DFT results

[DFT-PBEsol] Ag2Zn3Tl3 (R32): average volume per atom = 20.0 Å3/atom